amorphous ZrSiO4, one H2O molecule, at one cell's lowest site, centred 2.28 Å from the nearest atom of the undisturbed glass, closest contact H to O 1.59 Å by rev-vdW-DF2 on r²SCAN+rVV10 geometries (remark: not checked against measurements; a learned potential made the glass; bonds of the glass change; for the intact gas, which may also react with the glass) → gas insertion energy E_ins (w.r.t. the free gas, negative for binding) -0.88 eV
ZrN [Fm-3m], interstitial Br, most stable site, Br takes a site of N and pushes that atom out, Br next to 4 N and 6 Zr, host N displaced off the lattice sites, Br taken from HBr with release of H2 by r2SCAN (remark: not checked against measurements; the small cell strains the interstitial, raising its energy) → solution energy without ZPE correction 9.42 eV, solution energy E_sol including zero-point energy 9.44 eV
a-TiO₂, one N2 molecule, energetically preferred site in one glass model, centered 2.24 Å from the nearest atom of the unperturbed network, closest approach N–Ti at 2.36 Å by r²SCAN+rVV10 (remark: not checked against measurements; a learned potential made the glass; bonds of the glass change) → gas insertion energy E_ins (w.r.t. the free gas, negative for binding) 1.22 eV, zero-point correction to the dissolution energy 0.08 eV
B atom dissolved interstitially in amorphous W₃₉Si₂₃N₃₈, initial guess: largest voids, structure relaxed, mean across sites by r2SCAN (remark: not checked against measurements; a learned potential made the glass) → heat of solution relative to bulk B -0.09 eV
W [Pm-3n], interstitial Rh by optB86b-vdW on r²SCAN geometries (remark: not checked against measurements) → dissolution energy of Rh, referenced to bulk Rh 6.42 eV
Ti₂AlN [P6₃/mmc, #194], substitutional Ge on the Ti site by r2SCAN (remark: not checked against measurements) → defect formation energy of dissolved Ge, chemical potentials fixed by bulk Ge and bulk Ti 3.78 eV
Mo₃Al [Pm3̄n, #223], P bound to the Mo vacancy, P with 11 Mo and 1 Al neighbors, one Al leaving its site to form the antisite Al_Mo, incl. vacancy formation, μ_P from PH₃ consumed and H₂ released, μ_Mo from pure Mo by PBEsol on rescaled r²SCAN geometries (remark: not checked against measurements) → solution energy without ZPE correction 0.58 eV, impurity solution energy after r2SCAN zero-point correction 0.39 eV
Ta₅N₆ [P6₃/mcm, #193], substitutional Na on the Ta site, most favorable crystallographically distinct site by optB86b-vdW on r²SCAN geometries (remark: not checked against measurements) → defect formation energy of dissolved Na, chemical potentials fixed by bulk Na and bulk Ta 0.33 eV